DFT results

hydroxylated m-HfO2(-111) with 2.3 terminal and 2.3 bridging OH groups per nm², reaction O-Hf(C5H5)(NMe2)2* + O3 → O-Hf(C5H5)(NMe2)(NMeCH2-OOOH)* (oxidant's insertion; following O-H* + HfCp(NMe2)3 → O-Hf(C5H5)(NMe2)2* + HNMe2; the grafted Hf is bonded to two O of the surface), 1.31 nm² cell / transition-state theory on RPBE//r2SCAN+rVV10 (remark: not checked against measurements; a barrierless path may exist; a higher saddle may lie on the way; one determinant describes ozone poorly) / base-10 logarithm of the per-site rate (s⁻¹, per free site) of barrier crossing from the gas at 1 Torr and 200 °C: -0.1 / base-10 logarithm of the per-site rate (s⁻¹, per free site) of barrier crossing from the gas at 1 Torr and 300 °C: 0.4 / base-10 logarithm of the per-site rate (s⁻¹, per free site) of barrier crossing from the gas at 1 Torr and 400 °C: 0.8
the reaction CH3* + O* → CH2* + OH* on Mo(321) / harmonic transition-state theory on RPBE//rev-vdW-DF2 / lg(kf/s⁻¹) at 200 °C, site-normalised, unit coverages: -0.3 / lg(kf/s⁻¹) at 300 °C, site-normalised, unit coverages: 2.0 / lg(kf/s⁻¹) at 400 °C, site-normalised, unit coverages: 3.6 / log10 of the backward rate constant in site⁻¹ s⁻¹ at 300 °C and unit coverages: 7.8
polar orthorhombic HfO2 with both Sn substitution (3.12% of cation sites) and uncompensated O-site vacancies (3.12% of O sites), stress-free, one quasi-random Hf31SnO62 cell, single domain, axis 1 the long one and 3 along the polarization as counted from fluorite / HSE06 (remark: not checked against measurements) / elastic modulus C11: 354 GPa / elastic modulus C22: 390 GPa / elastic modulus C33: 396 GPa / elastic modulus C23: 124 GPa / elastic modulus C13: 100 GPa / elastic modulus C12: 130 GPa
HCl adsorbed on the Al/Sc-terminated Al3Sc(111) surface / optB88-vdW//rev-vdW-DF2 (remark: the same calculation in rev-vdW-DF2 missed its lab check on binding energies; some starts fell apart, so it may be short-lived) / Gibbs free energy change on adsorption (harmonic) at 200 °C and 10 Pa: 0.54 eV / Gibbs free energy change on adsorption (harmonic) at 300 °C and 10 Pa: 0.72 eV / Gibbs free energy change on adsorption (harmonic) at 400 °C and 10 Pa: 0.90 eV
Si(110), with one H on each top Si atom, band of the antisymmetric Hf-Cl stretch of Cl bonded to Hf (2 modes per cell) at the reacting site after the step Si-H* + HfCl4 → Si-HfCl3* + HCl, 1.3 nm² cell / PBEsol (remark: the product may have lower forms) / intensity-weighted mean harmonic frequency: 391 cm-1
amorphous SiO2 surface with an OH density of 4.1 nm⁻², reaction Ru(PhEt)(Et-chd) → Ru(PhEt)* + Et-chd (Ru(PhEt)(Et-chd) = (1-ethyl-1,4-cyclohexadiene)(ethylbenzene)ruthenium) at a full inhibitor layer of (dimethylamino)trimethylsilane (bound by SiMe3(NMe2) + H* → SiC3H9* + C2H7N; 2.8 per nm²), less one molecule per cell,, 1.45 nm² cell, gas at 10 Pa / transition-state theory on HSE06-D3(BJ)//r2SCAN+rVV10 (remark: not checked against measurements; from a constrained structure, not a true saddle; one patch of a glass that a learned potential made; the constraint may raise the top; the slab has a lower form; the top is only rough; with estimated vibrations) / base-10 logarithm of the unimolecular rate constant from the adsorbed state in s⁻¹ at 250 °C: -16.5
aqueous species CuF2⁻, linear, singlet / ωB97M-V/SMD//B3LYP-D4 with no outer waters / Wiberg bond order of the Cu–F bond: 0.24
Al(C2H5)3Cl* + Rh(CO)2* → Al(C2H5)2Cl* + Rh(C2H5)(CO)2* step on the (110) surface of RhAl with mixed Al/Rh termination / optB88-vdW//rev-vdW-DF2 (remark: the same calculation in rev-vdW-DF2 missed its lab check; only an estimate, as no saddle converged) / energy barrier measured from the isolated adsorbed reactants: 0.52 eV
amorphous In-Ga-Zn-O (In:Ga:Zn = 5:1:3), In atom (with a share of the trapped electrons; neighbours O at 2.08, 2.22, 2.28 and 2.59 Å; nearest metal In at 2.84 Å; 2.0 Å from the defect) at an O vacancy (charge 0; the missing O was bonded to 3 In and 1 Ga; nearest metals In at 2.0 Å, In at 2.1 Å, In at 2.3 Å, Ga at 2.6 Å and In at 3.5 Å) / r2SCAN (remark: a learned potential made the glass; it may ionize in a larger cell) / increase in s-electron count within the atomic sphere relative to the same atom without the defect: 0.23
clean InN(11-20) surface, reaction Zn (adatom) + In (top layer) → Zn (top layer) + In (adatom) (an adatom's exchange into the top layer), 1.40 nm² cell / RPBE//r2SCAN+rVV10 (remark: not checked against measurements) / ΔE_rxn: -0.45 eV
the reaction SiH3N(CH3)2* → N(CH3)2* + SiH3* on Si-terminated ZrSi2(021) (axes c < a < b) / rev-vdW-DF2 (remark: not checked against measurements) / reaction energy with each species adsorbed separately: -1.13 eV
gaseous Ru(CO)4(N2), name: tetracarbonyl(dinitrogen)ruthenium / binary-encounter-Bethe (BEB) theory on Hartree-Fock orbitals with an ωB97M-V threshold (remark: not checked against measurements; Hartree-Fock's electronic state may differ from DFT's) / total electron ionization (EI) cross-section maximum: 17.6 Å² / electron energy at the ionization cross section maximum: 94 eV
Nb on Mo's site beside O on S's site in free-standing monolayer 2H-MoS2 / r2SCAN+rVV10 + SOC (remark: such values missed their lab check) / (+1/0) donor level above the valence band: -0.26 eV / (+1/0) donor level below the conduction band: 1.99 eV / CTL (+1/0) w.r.t. vacuum: -6.38 eV / (0/-1) acceptor level above the valence band: 0.60 eV / (0/-1) acceptor level below the conduction band: 1.12 eV / CTL (0/-1) w.r.t. vacuum: -5.52 eV
7 at.% F-doped silica glass (SiOF) modeled as Si36F8O68, reaction Si-F + H2O → Si-OH + HF of one molecule with one Si-F bond, at one 1.58 Å bond picked for a low product, with the attacked Si bonded to 1 F and 3 O, and the leaving F to 1 Si, at the transition state / r2SCAN+rVV10 (remark: the glass is a bond-switching model) / net Bader charge of the silicon atom under attack: 3.27 e / Bader charge on the leaving F atom: -0.79 e / Bader charge on the O atom of the molecule: -1.41 e / net atomic charge of the transferred H from Bader analysis: 0.69 e
PH3 adsorbed on bare GaN(10-10), coverage 1.01 per nm², intact / r2SCAN+rVV10 (remark: not checked against measurements) / adsorption energy (negative if bound): -1.05 eV
4H-SiC, Mg_Si, on the quasi-cubic site of Si, net spin 3 μB at charge +1 and 2 μB at charge 0 / HSE06 (remark: such energies were too low in their lab check) / classical (Franck-Condon) emission energy for radiative electron capture at charge +1: 2.49 eV / Franck-Condon photoionization energy for electron release from charge 0: 3.12 eV / Franck-Condon photoionization energy for hole release from charge +1: 0.65 eV
dissociation of adsorbed W(CH3)6 into adsorbed W(CH2)(CH3)5 and H on W(110) / RPBE//rev-vdW-DF2 (remark: a reactant or product has no intact minimum) / transition-state energy referenced to the vapor-phase reactant: 0.91 eV
gaseous AlCl3(NH3), name: amminetrichloroaluminium / ωB97X-D3(BJ) / net Hirshfeld charge on the Al atom: 0.40 e / Hirshfeld charge on each Cl atom: -0.25 e / Hirshfeld ligand charge q(NH₃): 0.35 e
PtSi [Pnma], randomly placed Si vacancies, 12.0 per 100 lattice sites, or 24% of the Si sites / r2SCAN on PBEsol geometries (remark: the perfect host distorts too; a cell changed shape, which a film might not allow) / approximate percentage of the projected density of states at EF on Si atoms: 16 % / approximate percentage of the projected density of states at EF on Pt atoms: 84 %
Cl at the Σ9 (221)[1-10] symmetric tilt grain boundary in fcc Rh, one solute atom per 0.87 nm² / PBEsol (remark: the same calculation in r2SCAN missed its lab check) / minimum segregation energy over all sites, relative to a substitutional site in bulk Rh (negative if bound): -1.22 eV
amorphous InGaZnO4 (cooled at 3 K/ps), Ga atom (bonded to 5 O; 3.52 Å from the defect) at an O vacancy (charge 0; the missing O was bonded to 3 In and 1 Zn; nearest metals In at 1.4 Å, In at 2.0 Å, In at 2.7 Å, Zn at 2.7 Å and Ga at 3.1 Å) / LAK on r2SCAN geometries (remark: such values missed their lab check; a learned potential made the glass; it may ionize in a larger cell; the sign means little, as η is near 1) / ⁷¹Ga QCC (C_Q): 17.3 MHz
germanium (100) surface, initially bare with p(2×2) buckled dimers, with 9.4 × 10¹⁴ N atoms/cm² adsorbed, 1.28 nm² cell / r2SCAN+rVV10 (remark: a rebuilt layer, which a real surface needn't reach) / number of broken back bonds per cell: 21
a Ga vacancy near the interface of Al2O3 on GaN(0001), 3.4 Å into the GaN from interface 1, the Ga face, (0001), of GaN against Al2O3, at a site bonded to 4 N / HISS (remark: one site in one model; shallow levels aren't counted; the defect moves or rebonds away from this site; includes a wider rearrangement of the stack) / charge state with minimum formation energy at the GaN VBM: 4 e / lowest-energy charge state with the Fermi level at the GaN CBM: -3 e
hydrogen-passivated (2×1) reconstruction of the silicon (001) surface, outside the reaction site, reaction SiH3Cl(g) → SiH3* + Cl* (dissociative adsorption; SiH3 goes to the Ge atom and Cl to the Si atom) at the two atoms of one dimer (bare Si and bare Ge), 2.36 nm² cell / r2SCAN+rVV10 / ΔE_ZPE of the intrinsic activation barrier (adsorbed state → TS): -0.01 eV / zero-point correction to ETS, with the separated reactants as the zero of energy: 0.02 eV / ZPE contribution to the adsorption energy of the precursor state before reaction: 0.03 eV / ZPE correction to the reaction energy, separated reactants → product: 0.02 eV